| Crystal | Space group | Case | Functional | Result |
|---|---|---|---|---|
| TaMoSn | P4/nmm | - | r2SCAN meta-GGA | magnetic moment 0.0 μB per atom |
| Ba3In8Al6Si6O35F2 | C2 | - | r2SCAN meta-GGA | calculated Eg 2.6 eV |
| La2Au | Pnma | - | DFT (PBEsol) | bulk modulus K 47 GPa |
| LiAlTe2 | P-4m2 | - | r2SCAN+rVV10 | crystal density 4.10 g/cm³; energy relative to the most stable decomposition products 21 meV/atom; cohesive energy of the solid 3.40 eV per atom |
| BaSrSmAgO5 | Pmc2_1 | - | r2SCAN meta-GGA | average volume per atom 15 Å³/atom |
| NiPd4Pt8Al | P4/mbm | - | r2SCAN meta-GGA | average volume per atom 15 Å³/atom |
| Ti2TaP6TeO24 | R3 | - | r2SCANh | calculated minimum vertical gap between the valence and conduction bands 2.43 eV; calculated fundamental gap including spin–orbit effects 2.36 eV; crystal density 3.51 g/cm³; energy relative to the most stable decomposition products 21 meV/atom |
| quaternary Heusler MnCoNiSn | F-43m | (311) slab | r2SCAN meta-GGA | γ_surf 1.8 J m⁻² |